Calculations on scandium at the Σ5 (210)[001] symmetric tilt grain boundary in fcc copper (on a Cu site at a distance of 1.1 Å from the grain boundary plane, 1 solute atom per 0.86 nm² of boundary) with r2SCAN meta-GGA (remark: this method missed its lab check) yield an impurity segregation energy with respect to the substitutional position in bulk Cu (negative = attractive) of -0.18 eV.

With r2SCAN-D4//ωB97X-D3(BJ), we obtain for gaseous ReH3⁺ (quartet, cation of: rhenium trihydride) a ΔE(quartet → sextet) excluding zero-point energy of 0.30 eV.

Calculations on the reaction OH(surface) + 1/2 F2(g) → F(surface) + 1/2 O2(g) + 1/2 H2(g) on (0001) face of 4H-SiC, each outermost silicon atom capped by one OH, after exchanging 6.1 OH per square nanometer for fluorine (cell area 0.98 nm²) with HSE06//r2SCAN+rVV10 (remark: r2SCAN+rVV10 missed its lab check on metals; on the hexagonally stacked one of this polytype's two terraces; the starting surface has a lower form) yield an average reaction energy from zero to this coverage of -0.56 eV.

Calculations on interstitial H in amorphous In2O3 (charge +1, as a hydroxyl whose O is bonded to In at 2.15 Å, In at 2.25 Å, In at 2.27 Å, with the next O 1.74 Å from H) with r2SCAN meta-GGA (remark: a learned potential made the glass; this method's wavenumbers just missed their lab check) yield an ω(O-H), harmonic stretch of 3174 cm^-1, a d_O-H of 0.992 angstrom and a H Bader charge of 0.60 e.

Calculations on Rh(CH$_{2}$CHCH$_{2}$)$_{3}$* dissociation into Rh(CH$_{2}$CHCH$_{2}$)$_{2}$* and CH$_{2}$CHCH$_{2}$* on Rh(111) with 3.8 preadsorbed NH per nm² (A = 1.57 nm²) with RPBE//rev-vdW-DF2 (remark: any barrier to entering the layer is left out; only an estimate, as no saddle converged) yield a transition-state energy referenced to the vapor-phase reactant of 1.18 eV.

With harmonic transition-state theory on rev-vdW-DF2, we obtain for the reaction TaI5* + AlCl2* → TaI4* + AlCl2I* on Al-terminated Al3Ta(110) (remark: this method missed its lab check on barriers; a lower minimum lies just before the saddle) a log10 k$_{fwd}$ (s⁻¹ per site, unit coverages) at 200 °C of 13.0, a log10 k$_{fwd}$ (s⁻¹ per site, unit coverages) at 300 °C of 13.1 and a log10 k$_{fwd}$ (s⁻¹ per site, unit coverages) at 400 °C of 13.1.

Calculations on diffusion of the F$_\text{O}$-V$_\text{O}$ complex in rutile germania (path: the lowest for long-range travel, charge +1) with HSE06 hybrid DFT (remark: a rival form or path lies close; not checked against measurements) yield a pressure derivative of the migration barrier, dE_m/dP of 15.1 Å³, a ∂E$_{m}$/∂ε$_{biax}$ in the (001) plane, tensile strain positive of -399 meV/% and a slope of the hopping barrier versus tensile strain for uniaxial loading along [100] of -110 meV/%.

With r2SCAN meta-GGA, we obtain for an In atom (neighbours O at 2.12, 2.13, 2.27 and 2.34 Å; H at 1.69 Å; nearest metal In at 3.23 Å; 1.69 Å from the defect) at interstitial H (charge -1; as H on metal; nearest metals In at 1.7 Å, Ga at 2.3 Å, In at 3.0 Å, Ga at 3.2 Å and Ga at 3.2 Å) in a-In-Ga-O (cation ratio In:Ga = 3:1) (remark: not checked against measurements; a learned potential made the glass; the structure isn't a minimum in HSE06; usually not the lowest form at this charge; includes a lasting rearrangement of the glass; without the cell's charged background, about 0.2 eV higher per unit of positive charge; with the core hole its sign may differ) an In 1s XPS binding energy shift (initial-state approximation) referenced to the mean of all In sites in the defect-free film of 0.22 eV and an initial-state ΔBE(In 1s) vs. the same atom without the defect of -0.35 eV.